Calculated properties

formula	symmetry	case	method	remark	¹⁹F isotropic hfc constant [MHz]	anisotropic ¹⁹F hyperfine constant b (A∥ = a + 2b) [MHz]
α-quartz SiO₂	P3₂21, trigonal	F_O–S_O center, charge 0, spin 1/2, about C1 symmetry, nucleus: F with 1 Si at 1.58 Å, part of the defect, 2.88 Å from the atom with the most spin	PBEsol on HSE06 geometries	this charge is never the stable one; in a test radical the isotropic part was over 25% off the all-electron value	0.65	1.18
baddeleyite-type HfO₂	-	F_O–La_Hf center, charge +1, spin 1/2, on the O site with 3 Hf at a mean 2.08 Å, about C1 symmetry, nucleus: F with 2 Hf at 2.08 to 2.23 Å and 1 La at 2.32 Å, part of the defect, 3.11 Å from the atom with the most spin	HSE06	in a test radical the isotropic part was over 25% off the all-electron value	-0.06	1.32
anatase (TiO₂)	-	Al_Ti–F_O center, charge +1, spin 1/2, about C1 symmetry, nucleus: F with 1 Al at 1.90 Å and 2 Ti at 2.12 to 2.29 Å, part of the defect, 2.6 Å from the atom with the most spin	HSE06	a lower, rearranged state exists; in a test radical the isotropic part was over 25% off the all-electron value	25.9	23.1
4H-SiC	-	C_Si–F_C center, 4H polytype, charge 0, spin 1/2, on the hexagonal site of Si and the quasi-cubic site of C, about Cs symmetry, nucleus: F with 1 Si at 1.62 Å, part of the defect, 2.4 Å from the atom with the most spin	HSE06	in a test radical the isotropic part was over 25% off the all-electron value	56.2	14.0